Simulation summary

crystal & space group & system & functional & remark & result \\
\hline
tetragonal CoFe$_{3}$Ni$_{4}$ & P4/mmm, No. 123 & under +3% shear between [100] and [001] & PET-OMat-S (machine-learned potential) & - & energy difference ΔE with respect to the unstrained lattice 3.810 meV per atom; τ 3.675 GPa \\
rhombohedral CsBiSSe & R3m, No. 160 & ε$_{biax}$ = -0.8% in the (0001) plane & r2SCAN+SOC & - & energy difference ΔE with respect to the unstrained lattice 0.839 meV per atom; average of the two in-plane principal stresses (tension taken as positive) -0.516 GPa \\
tetragonal Zr$_{2}$N$_{2}$O & I4/mmm, No. 139 & +3% (100) biaxial strain, out-of-plane dimension fixed & DFT-PBEsol & - & energy difference ΔE with respect to the unstrained lattice 32.71 meV per atom; average of the two in-plane principal stresses (tension taken as positive) 9.615 GPa \\
tetragonal Cu$_{4}$AgAl$_{5}$ & P4/mmm, No. 123 & under uniaxial strain of +2.4% in the [110] direction & DFT-r2SCAN & doubtful: the cells may differ in a second way, such as a distortion that only some of them made, so their differences needn't come from the stated change & energy difference ΔE with respect to the unstrained lattice -1.169 meV per atom; applied uniaxial stress (σ > 0 for tension) 0.371 GPa \\
stannite-type Cu2HgSnTe4 & - & under uniaxial strain of +2.4% in the [001] direction & DFT-PBEsol & - & energy difference ΔE with respect to the unstrained lattice 1.776 meV per atom; applied uniaxial stress (σ > 0 for tension) 0.843 GPa \\
HgZnSSe & R3m & +3% biaxial strain in the (0001) plane & DFT-PBEsol & - & energy difference ΔE with respect to the unstrained lattice 11.54 meV per atom; average of the two in-plane principal stresses (tension taken as positive) 2.606 GPa \\
tetragonal ordered PbS$_{0.25}$Te$_{0.75}$ & P4/mmm, No. 123 & ε = +2% along [001], all other strain components zero & PET-OMat-S (machine-learned potential) & - & energy difference ΔE with respect to the unstrained lattice 3.599 meV per atom; applied uniaxial stress (σ > 0 for tension) 1.628 GPa \\
tetragonal Au$_{5}$Al & P4/mmm, No. 123 & ε$_{biax}$ = +1.6% in the (001) plane & EAM (force field) & - & energy difference ΔE with respect to the unstrained lattice 1.831 meV per atom; average of the two in-plane principal stresses (tension taken as positive) 1.170 GPa \\
TiAu4 & Pnma & +0.75% biaxial strain in the (001) plane & EAM (force field) & - & energy difference ΔE with respect to the unstrained lattice 0.935 meV per atom; average of the two in-plane principal stresses (tension taken as positive) 1.141 GPa \\
hexagonal TiCoSi & P$\bar{6}$2m, No. 189 & under +1.5% shear between [11$\bar{2}$0] and [0001] & PET-OMat-S (machine-learned potential) & - & energy difference ΔE with respect to the unstrained lattice 1.092 meV per atom; τ 1.802 GPa \\
rhombohedral Ge$_{4}$Si$_{3}$C & R3m, No. 160 & ε$_{biax}$ = -3% in the (11$\bar{2}$0) plane & PET-OMat-S (machine-learned potential) & - & energy difference ΔE with respect to the unstrained lattice 20.15 meV per atom; average of the two in-plane principal stresses (tension taken as positive) -5.667 GPa \\
Ca2Co2CuO5 & Amm2 & -1% biaxial strain in the (001) plane & PET-OMat-S (machine-learned potential) & - & energy difference ΔE with respect to the unstrained lattice 0.981 meV per atom; average of the two in-plane principal stresses (tension taken as positive) -1.313 GPa \\